Calculated properties

* Al2CaSi2, (11-20)-oriented slab, thickness of about 8 Å, with substitution of the outermost Ca by Sr: DFT-PBEsol conduction band minimum below the vacuum level 3.02 eV
* AgBaO2 (Cmcm, no. 63), (001)-oriented surface, 6.6 Å slab: DFT-PBE calculated electronic band gap 0.00 eV
* Al3As2GaP2 (P1, no. 1), Ti incorporated on the Al sublattice (Ti_Al) (next to 1 As and 3 P), 1 in every 12 substituted: LAK (remark: doubtful: the cell isn't fully relaxed) calculated maximum bandgap in the neighbourhood of the Fermi energy 0.694 eV, calculated energy gap between occupied and unoccupied states 0.669 eV
* ordered Hf0.5Zr0.5S2 (P2/m, no. 10), 2D form, 2-layer slab: DFT (LDA) ionization potential 6.49 eV
* S2Se2SnTi (Cm, no. 8): PBE+D3(BJ) mean interlayer distance 5.861 Å
* C14 Laves phase Re2Y, (10-10)-oriented surface, 9.4 Å slab: DFT-r2SCAN (remark: doubtful: it includes the strain energy of another functional's geometry) E_surf 2.09 J/m2
* Al3Ni2Pt (Cmmm, no. 65), (100)-oriented surface, 6.2 Å slab: rev-vdW-DF2 (remark: doubtful: it includes the strain energy of another functional's geometry) E_surf 1.56 J/m2
* AlCNb2 MAX phase, (10-10)-oriented surface, 5.4 Å slab: DFT-PBE average nearest-neighbour interatomic distance 2.293 Å, film thickness (nucleus to nucleus) 5.780 Å, shortest interatomic contact 2.146 Å
* Cl2P2TiZr (Pm, no. 6): MACE-MPA-0+D3(BJ) (machine-learned potential) lowest optical phonon frequency at Γ (imaginary shown as negative) 83.21 cm^-1
* AsIn3P2 (P3m1, no. 156), Ge incorporated on the P sublattice (Ge_P) (site 1 of 2), doped with 25% germanium: DFT-PBEsol a 4.205 Å, cell length c 10.51 Å, average nearest-neighbor distance at the 4-coordinate dopant site 2.659 Å, atomic volume change ΔΩ/Ω0 2.012 %
* Al2PtTh (Cmcm, no. 63): DFT (LDA) average DOS within approximately ±0.4 eV of the Fermi level 0.627 states/eV per atom
* ordered Sc0.5In0.5N (P4/mmm, no. 123), (110)-oriented surface, 11.4 Å slab: HSEsol conduction band minimum below the vacuum level 3.39 eV
* LiZn (Fd-3m, no. 227), (001)-oriented surface, 4.5 Å slab: DFT (LDA) calculated electronic band gap 0.00 eV
* Mg6SeTe5 (Cm, no. 8): HSE06@PBE calculated electronic band gap 3.02 eV
* Al2In2GaP5 (Pm): PBE+D3 (remark: doubtful: it includes the strain energy of another functional's geometry) mixing enthalpy with respect to R3m In4GaP5 and R3m Al4GaP5 5.553 meV/atom
* CoNi3Si8 (C2/m, no. 12): DFT-PBE average DOS within approximately ±0.4 eV of the Fermi level 0.227 states/eV per atom
* 1T-hafnium(IV) sulfide, Cl incorporated on the S sublattice (Cl_S), (0001)-oriented, in-plane biaxial strain of -3%, 1 of 18 sites doped: PBE+D3(BJ) substitutional energy -0.28 eV
* OsP8Ru3 (C2/m, no. 12): GLLB-SC hole effective mass mh* harmonically averaged over directions 0.311 m_0
* perovskite caesium cadmium fluoride, neutral Cs monovacancy (V_Cs), 40-atom supercell, referenced to the pure elements: DFT-PBE ΔEf 5.74 eV
* Ag2AuTi (P4/mmm, no. 123), (110)-oriented surface, 4.8 Å slab: DFT-PBE work function φ 4.04 eV
* MoSSe (Pnma, no. 62), 2D form, 4-layer slab: r2SCAN+D3(BJ) average nearest-neighbour interatomic distance 2.440 Å, thickness d from the bottommost to the topmost atom 22.70 Å, mean interlayer distance 6.429 Å
* CoSn2, (101) film, about 8 Å thick: DFT-r2SCAN average DOS within approximately ±0.2 eV of the Fermi level 0.628 states/eV per atom
* KSbSe2 (P2/c, no. 13), (001)-oriented surface, 18.8 Å slab: DFT (LDA) ionization potential 5.08 eV
* Li2CoTiO4 (C2/m): DFT-PBE (remark: doubtful) total magnetic moment per atom 0.38 μB per atom
* AuIn4 (Ccce), (110) surface, 5.6 Å film: WC (remark: doubtful: it includes the strain energy of another functional's geometry) E_surf 0.58 J/m2
* NiSeTe (P3m1, no. 156), (11-20)-oriented surface, 9.2 Å slab: r2SCAN+rVV10 average DOS within approximately ±0.2 eV of the Fermi level 0.442 states/eV per atom
* Na6O5Pb (I4mm, no. 107), (100)-oriented surface, 7.8 Å slab: DFT-PBE average nearest-neighbour interatomic distance 2.205 Å, film thickness (nucleus to nucleus) 7.637 Å, shortest interatomic contact 2.119 Å
* As3Ga2In2Sb (R3m, no. 160), neutral In monovacancy (V_In) (site 1 of 2), 32-atom host supercell: DFT-PBE average outward displacement of the defect's nearest neighbors -0.300 Å, maximum host-atom displacement 0.317 Å
* HfO2, (010) film, about 8 Å thick: HSE06@PBE calculated electronic band gap 3.35 eV
* AlAuS3 (Cc, no. 9), (010)-oriented surface, 11.3 Å slab: PET-OMat-S (machine-learned potential) E_surf 0.27 J/m2
* AlGa2InO6 (R3, no. 146): DFT-PBE calculated maximum bandgap in the neighbourhood of the Fermi energy 2.721 eV, calculated energy gap between occupied and unoccupied states 2.721 eV
* In2Sc3N5 (C2/m): DFT-PBEsol average distance between In and its 6 nearest neighbours 2.309 Å